First-principles data

hexagonal Ba3Co(CN)3 [P6_3/m], (0001) face, terminated by Ba3Co(CN)3 over Ba3Co(CN)3 by r²SCAN => outward relaxation of surface Ba atoms relative to the slab center -0.08 Å, outward relaxation of surface Co atoms relative to the slab center -0.18 Å, outward relaxation of surface C atoms relative to the slab center 0.00 Å, outward relaxation of surface N atoms relative to the slab center 0.00 Å